First-principles data

We ran HSE on tetragonal Pt$_5$AgP (P4/mmm, tetragonal) and found that its calculated band gap is 0.00 eV.